{"compound": "an O vacancy near the interface of amorphous HfO2 on monolayer WSe2", "system": "4.6 Å into the amorphous HfO2 from interface 1, at a site bonded to 4 Hf", "method": "HISS", "remark": "one site in one model; shallow levels aren't counted; a lower structure may be missing", "stable charge state across the band gap of monolayer WSe2 [e]": 2}